formula	system	method	remark	thermodynamic threshold (T = 0 K) [eV]
the gas-phase ion-pair formation e⁻ + ZrCl2(OH)2 → ZrCl2(OH)⁺ + OH⁻ + e⁻	-	B2GP-PLYP-D3(BJ)//ωB97X-D3(BJ)	not checked against measurements	11.06
electron-impact ion-pair formation from gas-phase LaOF giving LaF⁺ and O⁻	-	PBE0-D3(BJ)//ωB97X-D3(BJ)	not checked against measurements	11.36
gas-phase dissociative electron attachment e⁻ + MoO2MeCl → Mo(O)MeCl + O⁻	-	r²SCAN-D4//ωB97X-D3(BJ)	not checked against measurements	5.22
gas-phase dissociative electron attachment e⁻ + AlMe2(hfac) → AlMe(hfac) + CH3⁻	hfac: hexafluoroacetylacetonato	ωB97M-V//ωB97X-D3(BJ)	not checked against measurements	2.56
gas-phase dissociative electron attachment e⁻ + SiMeF → SiF⁻ + CH3	-	PBE0-D3(BJ)//ωB97X-D3(BJ)	not checked against measurements	2.18
H⁻ production by DEA to gas-phase SbH2Cl with SbHCl as the neutral fragment	-	PBE0-D3(BJ)//ωB97X-D3(BJ)	not checked against measurements	2.02
gas-phase dissociative electron attachment e⁻ + Rh(Me-amd)(C2H4) → Rh(Me-amd)⁻ + C2H4	Me-amd: N,N'-dimethylacetamidinato	ωB97M-V//ωB97X-D3(BJ)	not checked against measurements; a ground state's spin is unsure	1.60
gas-phase ion-pair formation e⁻ + Mo(C4H6)(CO)3 → Mo(CO)3⁻ + 1,3-C4H6⁺ + e⁻	ligand: butadiene	PBE0-D3(BJ)//ωB97X-D3(BJ)	not checked against measurements	9.73